Calculated properties

Na₃Li₂FeF₈ (R-3m) by r2SCAN -> magnetic moment per atom 0.36 μB per atom